DFT results

r2SCAN predicts that Co2NiTa (R-3m) has an on-site magnetic moment m_Co of 0.70 Bohr magnetons and an on-site magnetic moment m_Ni of 0.04 Bohr magnetons. r2SCAN predicts that YScZr2Sb2 (I4mm) has an on-site magnetic moment m_Y of 0.07 Bohr magnetons, an on-site magnetic moment m_Sc of 0.14 Bohr magnetons and an on-site magnetic moment m_Zr of 0.07 Bohr magnetons. r2SCAN+U+rVV10 gives RbCaTiCl6 (C2/c) an on-site magnetic moment m_Ti of 0.84 Bohr magnetons. r2SCAN predicts that MnP2SrV (I-4m2) has an on-site magnetic moment m_V of -1.44 Bohr magnetons, an on-site magnetic moment m_Mn of 3.47 Bohr magnetons and an on-site magnetic moment m_P of 0.04 Bohr magnetons. r2SCAN predicts that HfMn2 (R-3m) has an on-site magnetic moment m_Hf of -0.43 Bohr magnetons. r2SCAN+U+rVV10 predicts that Cl6CsMgMn (C2) has an on-site magnetic moment m_Mn of 3.78 Bohr magnetons. r2SCAN predicts that CuO4RhZn (Imma) has an on-site magnetic moment m_Cu of 0.93 Bohr magnetons and an on-site magnetic moment m_Rh of 0.18 Bohr magnetons. r2SCAN+rVV10 predicts that BaMnSe3 (P21/m) has an on-site magnetic moment m_Mn of 3.29 Bohr magnetons. r2SCAN predicts that AlGe2La2 (C2/c) has an on-site magnetic moment m_La of 0.12 Bohr magnetons. r2SCAN predicts that HfMnAu4 (P4/mmm) has an on-site magnetic moment m_Hf of -0.05 Bohr magnetons and an on-site magnetic moment m_Mn of 4.26 Bohr magnetons. r2SCAN+U predicts that CLi2O7PV (P21) has an on-site magnetic moment m_V of 1.53 Bohr magnetons. r2SCAN+U predicts that BaF7Mo (P21/c) has an on-site magnetic moment m_Mo of 0.52 Bohr magnetons. r2SCAN+U+rVV10 gives BeInVF6 (P1) an on-site magnetic moment m_V of 1.49 Bohr magnetons. When FePt3 (phase not stated) is measured, the ordered moment is 3.3 μB (for Fe). r2SCAN predicts that FePt3 (Pmmn) has an on-site magnetic moment m_Fe of 3.49 Bohr magnetons. r2SCAN+rVV10 predicts that C8H18MnN16O6 (P-1) has an on-site magnetic moment m_Mn of 4.25 Bohr magnetons. r2SCAN predicts that B4Fe5Hf2 (Fmmm) has an on-site magnetic moment m_Hf of -0.16 Bohr magnetons.